formula	system	functional	remark	result
La in place of Hf paired with a vacancy of O at the 180° domain wall on (100) in polar orthorhombic (Pca21) Hf0.5Zr0.5O2	with the tetragonal pattern kept and the polar layers in register, cations ordered in planes that alternate along c, charge +1, defect at (0, 0, 0) and (0.25, -0.25, 0.25) of the non-polar parent's cell, 3-fold O site, one defect per 51 Å² of wall	r2SCAN+rVV10	the defect changes its form as the wall passes	shortest bond length of La in the energetically favored domain 2.18 angstrom; Bader charge of La in its preferred domain 2.11 e
La-for-Hf substitution at the (100)-plane 180° ferroelectric domain wall in o-phase (Pca2_1) HfO₂	DW type: tetragonal pattern conserved with no polar-layer offset, charge: -1, defect position in nonpolar parent cell: (0.5, 0, 0.5), DW area per defect: 51 Å²	r2SCAN+rVV10	-	shortest La bond length at the most stable site at the domain wall 2.22 angstrom; Q_B(La), lowest-energy site at the wall 2.14 e; shortest bond length of La in the energetically favored domain 2.21 angstrom; Bader charge of La in its preferred domain 2.14 e
La in place of Al at the 180° domain wall on (21-30) in wurtzite AlN	an IDB* with a kink every 2½ cells, whose step moves those kinks, charge 0, one defect per 82 Å² of wall	r2SCAN+rVV10	-	shortest La bond length at the most stable site at the domain wall 2.27 angstrom; Q_B(La), lowest-energy site at the wall 1.80 e; shortest bond length of La in the energetically favored domain 2.27 angstrom; Bader charge of La in its preferred domain 1.80 e
La-for-Zr substitution at the (100)-plane 180° ferroelectric domain wall in o-phase (Pca2_1) ZrO₂	DW type: tetragonal pattern conserved with no polar-layer offset, charge: -1, defect position in nonpolar parent cell: (0, 0, 0), DW area per defect: 51 Å²	r2SCAN+rVV10	-	shortest La bond length at the most stable site at the domain wall 2.25 angstrom; Q_B(La), lowest-energy site at the wall 2.15 e; shortest bond length of La in the energetically favored domain 2.22 angstrom; Bader charge of La in its preferred domain 2.14 e
La substituting for Ba at the 180° domain wall on (100) in tetragonal BaTiO₃	SrTiO₃-clamped a and b axes, net charge +1 on the defect, crystal coordinates (0, 0, 0) in the non-polar parent cell, defect density on the wall 1 per 65 Å²	r2SCAN+rVV10	-	shortest La bond length at the most stable site at the domain wall 2.57 angstrom; Q_B(La), lowest-energy site at the wall 2.18 e; shortest bond length of La in the energetically favored domain 2.57 angstrom; Bader charge of La in its preferred domain 2.18 e